Compound & Space group & System & Functional & Result \\
\hline
AgNa$_2$SbI$_6$ & R3 & - & r2SCAN meta-GGA & calculated energy gap 1.8 eV \\
Li3Cr3S4I4 & R3m & - & r2SCAN meta-GGA & crystallographic density D$_x$ 4.03 g/cm3; ΔE vs. competing phases 191 meV per atom; cohesive energy per atom 3.25 eV per atom \\
RhB & P63/mmc & no spin & r2SCAN meta-GGA & crystallographic density D$_x$ 9.02 g/cm3; cohesive energy per atom 6.02 eV per atom; DOS at the Fermi level 0.399 per eV per atom \\
WSrBa$_2$O$_6$ & Fm$\bar{3}$m & - & DD-r²SCANH with spin-orbit coupling & calculated energy gap 5.2 eV \\
Be$_9$Ni$_8$Lu$_2$ & R$\bar{3}$m & - & r2SCAN meta-GGA & crystallographic density D$_x$ 7.46 g/cm3; ΔE vs. competing phases 86 meV per atom; cohesive energy per atom 4.55 eV per atom; DOS at the Fermi level 0.68 per eV per atom \\
Tl2Mo6Te3S3 & P-62m & no spin & r2SCAN meta-GGA & formation energy per atom -0.5 eV per atom \\
Pt2Mo-type MoNi2 & Immm & - & r2SCAN meta-GGA & modulus of rigidity (G) 103 GPa; Young's modulus (Y) 273 GPa \\
stibivanite (VSb$_2$O$_5$) & C2/c & - & r2SCAN meta-GGA & calculated minimum direct band gap 1.86 eV \\
SbO$_2$F & Pnnm & - & r²SCAN+rVV10 & bulk modulus K 61 GPa \\
KNbAs$_2$O$_8$ & C2/c & - & r²SCAN+rVV10 & V/N 15 Å^3/atom \\
OsNiSi & P$\bar{6}$2m & - & r2SCAN meta-GGA & formation energy per atom -0.2 eV per atom \\
Tl$_2$KCl$_6$ & Fd$\bar{3}$m & - & HSE06 hybrid DFT & calculated energy gap 0.0 eV \\
AcSCl & R$\bar{3}$m & - & r2SCAN meta-GGA & net spin moment 0.0 μ_B/atom \\
NbLa$_2$KO$_6$ & P$\bar{3}$1m & - & r2SCAN meta-GGA & crystallographic density D$_x$ 3.95 g/cm3; cohesive energy per atom 6.31 eV per atom \\
Ir$_{16}$Mn$_{10}$P$_3$ & I4/mmm & - & r2SCAN meta-GGA & formation energy per atom -0.5 eV per atom \\
Cu$_8$Tl$_3$S$_8$ & Imm2 & without spin polarization & r2SCAN meta-GGA & V/N 19 Å^3/atom \\